DFT results

orthorhombic K₂Mn₂(SO₄)₃ by r2SCAN+U => shear modulus G 26.6 GPa, Young's modulus E 67 GPa
RbCaAlF₆ (space group Imma) by DFT-r2SCAN => formation energy from the elements -3.83 eV atom⁻¹
tungsten diselenide (space group C2/m) by DFT-PBE => total magnetic moment per atom 0.00 μB per atom
Tl2CrTiCl6 (space group C2/m) by DFT-r2SCAN => formation energy from the elements -1.44 eV atom⁻¹
RbCuCoF₆ (space group Cc) by DFT-r2SCAN => V/N 14.8 Å^3/atom
NaBiO₂ (space group C2/c) by DFT-HSE06 => theoretical min. direct gap 2.19 eV, mass density 6.92 g cm⁻³, E_compound − E_competing phases -5 meV atom⁻¹
ZrRhBi (space group F-43m) by DFT-r2SCAN => theoretical band gap 1.14 eV
LiLaSn₂ (space group Cmcm) by DFT-r2SCAN => bulk modulus 54 GPa
PbMgF₆ (space group Fm-3m) by DFT-r2SCAN => mass density 4.35 g cm⁻³, E_compound − E_competing phases 24 meV atom⁻¹, cohesive energy 3.96 eV atom⁻¹
RaAc2S4 (space group Pnma) by DFT-HSE06 => theoretical min. direct gap 3.08 eV, mass density 6.23 g cm⁻³, E_compound − E_competing phases -14 meV atom⁻¹
Pt2InSn (space group P-6m2) by DFT-r2SCAN => total magnetic moment per atom 0.00 μB per atom
BaGaGeH (space group P3m1) by DFT-HSE06 => total magnetic moment per atom 0.00 μB per atom